PtSb₂Sr (Cmcm)
functional: BEEF-vdW
N(E) within ~0.4 eV of EF: 0.377 states/eV per atom

BeNaP (P6₃/mmc), point defect Na_Be×, supercell of 54 atoms
functional: r2SCAN meta-GGA
average outward displacement of the defect's nearest neighbors: 0.185 Å
greatest distance moved by any host atom: 0.324 Å

Mg2NiAl3 (P63/mmc)
functional: PBEsol+DMFT
largest paramagnetic-state d-shell local moment at long times: 0.000 Bohr magnetons
max. d-shell μ_inst: 0.941 Bohr magnetons

Fe₃ScTi₂(101) (P4/mmm), 11.2 Å thick film
functional: DFT (PBEsol)
N(E) within ~0.2 eV of EF: 0.717 states/eV per atom
electron spin polarization in an energy window around EF: -24.87 %
maximum spin magnetic moment on a single atom: 2.326 Bohr magnetons

ordered inverse spinel O₄TiZn₂, point defect Se_Zn (6-fold site), 1 out of 8
functional: DSH
remark: doubtful
calculated max. energy gap near EF: 2.617 eV
experiment: undoped O4TiZn2 (cubic inverse spinel, Fd-3m): optical gap 3.44 eV (direct Tauc plot, phase assigned within multiphase powder, diffuse reflectance Tauc plot)

Cu₄MgTi (P4/mmm), point defect V_Ti×, 24 atoms per supercell, pure elements as reference
functional: BLYP
remark: doubtful: it includes the strain energy of another functional's geometry
E_f: 1.39 eV

ScPbIO6 (P312), (11-20) surface, 5.4 Å film
functional: mBEEF
ionisation energy: 7.38 eV

Ge₂Hf₂Pt (C2/m)
functional: BEEF-vdW
N(E) within ~0.2 eV of EF: 0.420 states/eV per atom

SbTeBr (P3m1), sheet, 2 layers
functional: DFT-LDA
remark: doubtful
ionisation energy: 6.22 eV

O₇Ti₂V₂(010) (C2/m), 4.3 Å thick film
functional: HSE06 hybrid DFT
ionisation energy: 5.64 eV

MoTe₄V (P3̄m1), point defect Al_V, 1 out of 6
functional: optPBE-vdW
remark: doubtful: the moment doesn't fit the electron count, so bands are partly filled on this k-mesh
total spin moment ms of the cell: 5.062 Bohr magnetons
maximum spin magnetic moment on a single atom: 1.096 Bohr magnetons

NScZnZr₂ (P4/mmm), point defect V_Zr×, 30 atoms per supercell, pure elements as reference
functional: r²SCAN+D3(BJ)
E_f: 2.30 eV